Computed values

r²SCAN predicts that a neutral P-on-Al antisite (site 2 of 3) in In3Al3PSb5 in P3m1 (36-atom cell) has a theoretical energy gap between occupied and unoccupied states of 0.000 eV.
rVV10 gives the neutral gallium vacancy (site 3 of 4) in ordered In0.2Ga0.8As0.8Sb0.2 in Cm, no. 8 (supercell of 30 atoms) a theoretical energy gap between occupied and unoccupied states of 0.000 eV.
BEEF-vdW gives a neutral In vacancy (site 1 of 7) in In7GaAsSb7 in P1 (48-atom cell) (remark: doubtful: the moment doesn't fit the electron count, so bands are partly filled on this k-mesh) a theoretical energy gap between occupied and unoccupied states of 0.000 eV.
HSE gives a hafnium-on-niobium substitution (site 5 of 5) in ordered NbAs0.5P0.5 in C2, no. 5 (sublattice concentration 1/16) (remark: doubtful) a theoretical energy gap between occupied and unoccupied states of 0.000 eV.
HSE predicts that neutral interstitial carbon in SiO2 in P1, no. 1 (supercell of 24 atoms) has a theoretical energy gap between occupied and unoccupied states of 3.438 eV.
RS-DDH predicts that a nitrogen-on-sulfur substitution in ordered Li2S0.5Se0.5 in P4/mmm, no. 123 (sublattice concentration 1/4) has a theoretical energy gap between occupied and unoccupied states of 2.186 eV, a total spin moment per cell of 1 μ_B and a highest spin magnetic moment among all atomic sites of 0.556 μ_B.
N12 gives the neutral antimony vacancy (next to 2 Al and 2 Ga) in ordered Ga0.75Al0.25Sb in P-4m2, no. 115 (supercell of 32 atoms) a theoretical energy gap between occupied and unoccupied states of 0.000 eV.
HSE predicts that neutral antisite tin on the tellurium sublattice (next to 2 Ba and 4 Sn) in BaSn2Te3 in Pmc21, no. 26 (supercell of 24 atoms) (remark: doubtful: the step to a band edge, which was taken from another method's bands, may not hold here) has a theoretical energy gap between occupied and unoccupied states of 0.000 eV.
TPSSh gives As substituting for Zn in stannite Cu2ZnSiTe4 in I-42m (1 in 4) a theoretical energy gap between occupied and unoccupied states of 0.000 eV.
HSE predicts that Ti substituting for Sc (site 1 of 2) in Sc2GaAl3N6 in P4mm (1 in 8) has a theoretical energy gap between occupied and unoccupied states of 0.000 eV.
GGA-PBEsol predicts that Ga5Al2As6Sb in R3m (remark: doubtful: it relaxed to a cell whose proportions differ from the given one's by over 8%) has a theoretical energy gap between occupied and unoccupied states of 0.000 eV.
LC-ωPBE gives a neutral potassium interstitial in KAgRuF6 in P312, no. 149 (supercell of 27 atoms) a theoretical energy gap between occupied and unoccupied states of 0.000 eV, a total spin moment per cell of 5 μ_B and a highest spin magnetic moment among all atomic sites of 1.191 μ_B.